Computed values

Y2SnC (P63/mmc), -3.6% uniaxial strain along [11-20], other dimensions held
functional: DFT-HSE06
theoretical energy gap: 0.00 eV

RuNiAg5Al (Pmm2)
functional: DFT-r2SCAN
atomic volume: 15.7 Å3/atom